Computed values

Formula  System  Functional  Remark  ⁷³Ge quadrupolar coupling constant [MHz]  Asymmetry of the EFG tensor
alpha-quartz germanium(IV) oxide  hafnium–hafnium defect pair (Hf$_\text{Ge}$–Hf$_\text{Ge}$), charge +1, spin 1/2, about C1 symmetry, nucleus: Ge with 4 O at 1.73 to 1.74 Å, 3.36 Å from the atom with the most spin  HSE06  a lower, rearranged state exists; the sign means little, as η is near 1  -16.5  0.99